DFT results

PBEsol predicts that Ge1 Ti1 Zr1 in Pmm2 has a shear sound speed (polycrystalline) of 2.891 km s⁻¹ and a Debye temperature ΘD from the average sound velocity of 368.7 K.
PBEsol gives O4 Rh1 Sc1 Zn1 in Imma a shear sound speed (polycrystalline) of 3.072 km s⁻¹ and a Debye temperature ΘD from the average sound velocity of 460.5 K.
LDA predicts that Pb1 Sn5 Te6 in P-31m has a shear sound speed (polycrystalline) of 1.731 km s⁻¹ and a Debye temperature ΘD from the average sound velocity of 182.5 K.
PBEsol predicts that Ga6 In1 P7 in I-4m2 has a shear sound speed (polycrystalline) of 3.380 km s⁻¹ and a Debye temperature ΘD from the average sound velocity of 406.2 K.
PBEsol gives Ge2 O8 Si1 Sn1 in Immm a shear sound speed (polycrystalline) of 4.427 km s⁻¹ and a Debye temperature ΘD from the average sound velocity of 687.3 K.
PBEsol gives Al1 Ir1 Rh1 Ta1 in Pmmm a shear sound speed (polycrystalline) of 2.375 km s⁻¹ and a Debye temperature ΘD from the average sound velocity of 324.4 K.
PET-MAD-S 1.6 (machine-learned potential) predicts that Br3 Cl1 K1 Pd1 Rb1 in Pm has a shear sound speed (polycrystalline) of 1.489 km s⁻¹ and a Debye temperature ΘD from the average sound velocity of 151.4 K.
MACE-MPA-0 (machine-learned potential) gives In2BiSbS6 in Pmn21 a shear sound speed (polycrystalline) of 1.434 km s⁻¹ and a Debye temperature ΘD from the average sound velocity of 160.8 K.
SOGGA predicts that Al1 In1 Te3 in P21/m has a shear sound speed (polycrystalline) of 1.193 km s⁻¹ and a Debye temperature ΘD from the average sound velocity of 123.2 K.
PBEsol gives B2 N1 P1 in P-4m2 a shear sound speed (polycrystalline) of 8.079 km s⁻¹ and a Debye temperature ΘD from the average sound velocity of 1294 K.
PBEsol gives Ag1 Au2 C6 Li1 Na2 in C2 a shear sound speed (polycrystalline) of 1.965 km s⁻¹ and a Debye temperature ΘD from the average sound velocity of 243.2 K.
PBEsol predicts that Hg1 S3 Te1 Zn3 in Cm has a shear sound speed (polycrystalline) of 2.111 km s⁻¹ and a Debye temperature ΘD from the average sound velocity of 248.8 K.
PBEsol predicts that Ge2 Hf1 O8 Sn1 in Imm2 has a shear sound speed (polycrystalline) of 3.683 km s⁻¹ and a Debye temperature ΘD from the average sound velocity of 551.5 K.
MACE-MPA-0 (machine-learned potential) gives YLu3Co4C4 in I-42m a shear sound speed (polycrystalline) of 2.505 km s⁻¹ and a Debye temperature ΘD from the average sound velocity of 344.1 K.
PBEsol predicts that FrLiZnTeSe in C2221 has a shear sound speed (polycrystalline) of 1.570 km s⁻¹ and a Debye temperature ΘD from the average sound velocity of 170.2 K.
N12 predicts that Al1 As1 In2 P2 in P3m1 has a shear sound speed (polycrystalline) of 2.882 km s⁻¹ and a Debye temperature ΘD from the average sound velocity of 331.1 K.